Simulation summary

Zr3AlC (space group Pm-3m), +1% biaxial strain in the (001) plane by r²SCAN → average volume per atom 18.7 Å^3/atom
trigonal Zn2PdPt3Y2 (space group P3m1) by N12 → average volume per atom 18.3 Å^3/atom
rhombohedral CaSiCl6 (space group R-3) by HSE06 → conduction-band effective mass 1.65 m₀
PbCd2SSe2 (space group Imm2) by PET-OMat-S (machine-learned potential) → min. optical phonon freq. at Γ (imag. as negative) 22.54 cm^-1